Calculated properties

[r2SCAN+SOC] Rb2TcCl6 (space group Fm-3m), neutral Cl vacancy, 36-atom cell: electronic density of states near the Fermi level (within about 0.4 eV) = 0.868 states/eV per atom